Within r²SCAN+rVV10, the B adatom defect in free-standing monolayer MoS2 (2H phase) (remark: the same atoms are lower as another defect; not checked against measurements) is found to have a binding energy of the free neutral atom to the sheet (positive if bound) of 2.82 eV.